First-principles data

When IrNi₇ (Fm3̄m) is calculated with PET-OMat-S (machine-learned potential), the G_VRH is 96.20 GPa, the VRH Young's modulus is 250.2 GPa, the elastic tensor component C11 is 288.6 GPa, the elastic tensor component C12 is 169.1 GPa, the elastic tensor component C44 is 132.3 GPa and the ν_VRH is 0.300.
We ran r²SCAN+D3(BJ) on ordered AlTeBr₀.₂₅Cl₀.₂₅I₀.₅ (P1) and found that its bulk modulus B_0 is 11 GPa.
When Mn₄Rh₄Bi₃Sb (P4̄3m) is calculated with HSE, the theoretical band gap is 0.00 eV.
We ran BEEF-vdW on LaCoP (I4₁md) (-1.6% biaxial strain in the (001) plane) and found that its N(E) within ~0.2 eV of E_F is 0.952 states/eV per atom, its energy relative to the unstrained structure is 5.451 meV/atom and its mean in-plane stress σ_∥ (positive = tensile) is -2.944 GPa.
We ran SevenNet-0 (machine-learned potential) on LiSrCuF6 (P312) (+2.25% uniaxial strain along [1-100]) and found that its energy relative to the unstrained structure is 0.720 meV/atom and its uniaxial stress (+ tensile, − compressive) is 0.718 GPa.
When Nb₄CN₃ (Pm) is calculated with LDA, the atomic volume is 11.6 Å^3/atom.
When ZrZn₂Ge (I4/mmm) is calculated with LDA, the atomic volume is 16.1 Å^3/atom.
We ran M06-SX on SnHg₃Se₂Te₂ (Fmm2) (on the lattice of SnPb3Se2Te2) and found that its theoretical band gap is 0.00 eV.